DD-RSH-CAM run on CdP4 (space group P2_1/c), vacancy on the phosphorus sublattice, Wyck. 4e, frac. coords [0.4, 0.6, 0.1] finished: transition level above valence band (+1/0) = 0.11 eV, transition level below conduction band (+1/0) = 0.87 eV, transition level above valence band (0/-1) = 0.13 eV, transition level below conduction band (0/-1) = 0.85 eV
HSE06 hybrid DFT run on Mg2GeO4 (space group Pnma), O vacancy, site 8d at 0.16 0.52 0.27 (remark: further charges may be stable) finished: transition level above valence band (+2/0) = 2.54 eV, transition level below conduction band (+2/0) = 2.93 eV
r2SCAN with HSE06 band edges run on zinc-blende ZnS, hydrogen-on-sulfur substitution finished: transition level above valence band (+1/-1) = 2.48 eV, transition level below conduction band (+1/-1) = 0.90 eV
HSE06 hybrid DFT run on HgCdO2 (space group C2/m), interstitial H (remark: The perfect crystal gains by a distortion that a defect or a carrier set off in another calculation, so it is probably unstable at 0 K, and these numbers are for the undistorted form) finished: transition level above valence band (+1/0) = 1.91 eV, transition level below conduction band (+1/0) = 0.07 eV
DD-RSH-CAM run on RhScF6 (space group R-3), vacancy on the fluorine sublattice finished: transition level above valence band (+1/0) = 3.84 eV, transition level below conduction band (+1/0) = 4.37 eV, transition level above valence band (0/-1) = 7.07 eV, transition level below conduction band (0/-1) = 1.14 eV
HSE06 hybrid DFT run on HgAg2GeTe2S2 (space group C2), lithium-on-mercury substitution finished: transition level above valence band (0/-1) = 0.04 eV, transition level below conduction band (0/-1) = 0.82 eV
HSE06 hybrid DFT run on clinopyroxene ZnCaGe2O6 (space group C2/c), lithium-on-calcium substitution (remark: further charges may be stable) finished: transition level above valence band (0/-1) = 0.61 eV, transition level below conduction band (0/-1) = 3.89 eV
HSE06 hybrid DFT run on sinoite (Si2N2O), oxygen antisite on the nitrogen site neighboring an oxygen antisite on the nitrogen site (remark: the host may rearrange around O_N–O_N(0)) finished: transition level above valence band (+2/0) = 3.14 eV, transition level below conduction band (+2/0) = 3.47 eV
r2SCAN with HSE06 band edges run on NiAs-type BaO (space group P6_3/mmc), interstitial lithium atom finished: transition level above valence band (+1/0) = 3.79 eV, transition level below conduction band (+1/0) = 0.02 eV
r2SCAN with HSE06 band edges run on In2Sr2O5 (space group C2/m), lanthanum-on-strontium substitution finished: transition level above valence band (+1/0) = 3.01 eV, transition level below conduction band (+1/0) = 0.02 eV
DD-RSH-CAM run on Zn4B6O13 (space group I-43m), silicon-on-boron substitution finished: transition level above valence band (+1/-1) = 6.88 eV, transition level below conduction band (+1/-1) = 0.71 eV
r2SCAN+rVV10 with HSE06 band edges run on LaSbS2Br2 (space group P2_1/c), tin-on-antimony substitution, Wyck. 4e, frac. coords [0.23, 0.66, 0.95] (remark: further charges may be stable) finished: transition level above valence band (+1/-1) = 0.96 eV, transition level below conduction band (+1/-1) = 2.03 eV
HSE06 hybrid DFT run on KCuS (space group Pnma), Cu vacancy finished: transition level above valence band (+1/-1) = 0.91 eV, transition level below conduction band (+1/-1) = 2.03 eV
r2SCAN with HSE06 band edges run on SnCdF6 (space group R-3), interstitial fluorine finished: transition level above valence band (+1/0) = 1.28 eV, transition level below conduction band (+1/0) = 4.98 eV, transition level above valence band (0/-1) = 2.40 eV, transition level below conduction band (0/-1) = 3.85 eV
HSE06 hybrid DFT run on ScGeSbO6 (space group P4_2nm), antimony antisite on the germanium site (remark: further charges may be stable) finished: transition level above valence band (+1/0) = 3.76 eV, transition level below conduction band (+1/0) = 0.03 eV
r2SCAN with HSE06 band edges run on NaZnP (space group P4/nmm), Na vacancy finished: transition level above valence band (0/-1) = 0.04 eV, transition level below conduction band (0/-1) = 1.73 eV
r2SCAN+rVV10 with HSE06 band edges run on C21H14BrClN2 (space group P-1), O on Cl's site finished: transition level above valence band (0/-1) = 2.20 eV, transition level below conduction band (0/-1) = 1.82 eV
HSE06 hybrid DFT run on CdInPS (space group R3m), interstitial H finished: transition level above valence band (+1/0) = 1.56 eV, transition level below conduction band (+1/0) = 0.01 eV
HSE06 hybrid DFT run on GaZn2AgSe4 (space group I-42m), vacancy on the silver sublattice (remark: further charges may be stable) finished: transition level above valence band (+1/-1) = 0.13 eV, transition level below conduction band (+1/-1) = 1.70 eV
r2SCAN with HSE06 band edges run on Nb2O14S3 (space group Pna2_1), carbon-on-oxygen substitution, at (0.21, 0.47, 0.04), Wyckoff 4a finished: transition level above valence band (+2/+1) = 1.95 eV, transition level below conduction band (+2/+1) = 2.80 eV, transition level above valence band (+1/0) = 3.35 eV, transition level below conduction band (+1/0) = 1.40 eV, transition level above valence band (0/-1) = 3.75 eV, transition level below conduction band (0/-1) = 1.00 eV
HSE06 hybrid DFT run on SrO2 (space group C2/c), nitrogen-on-oxygen substitution finished: transition level above valence band (+1/0) = 1.42 eV, transition level below conduction band (+1/0) = 3.75 eV, transition level above valence band (0/-1) = 3.20 eV, transition level below conduction band (0/-1) = 1.97 eV
DD-RSH-CAM run on Mg4TeSe2S (space group P-4m2), Te vacancy (remark: further charges may be stable) finished: transition level above valence band (+2/0) = 1.83 eV, transition level below conduction band (+2/0) = 1.81 eV, transition level above valence band (0/-1) = 2.95 eV, transition level below conduction band (0/-1) = 0.69 eV, transition level above valence band (-1/-2) = 3.62 eV, transition level below conduction band (-1/-2) = 0.01 eV
HSE06 hybrid DFT run on PdP2O6 (space group C2/c), vacancy on the palladium sublattice (remark: The perfect crystal gains by a distortion that a defect or a carrier set off in another calculation, so it is probably unstable at 0 K, and these numbers are for the undistorted form) finished: transition level above valence band (0/-1) = 1.25 eV, transition level below conduction band (0/-1) = 2.65 eV, transition level above valence band (-1/-2) = 1.31 eV, transition level below conduction band (-1/-2) = 2.59 eV
r2SCAN+rVV10 with HSE06 band edges run on cristobalite-like GeSe2 (space group I-42d), aluminum-on-germanium substitution (remark: further charges may be stable) finished: transition level above valence band (0/-1) = 0.38 eV, transition level below conduction band (0/-1) = 2.00 eV